First-principles data

Within PBEsol, K₂LiInCl₆ in #164 is found to have an effective mass of electrons of 0.57 mₑ. Within PBEsol, CsAg₂Cl₃ in #71 is found to have an effective mass of electrons of 0.33 mₑ.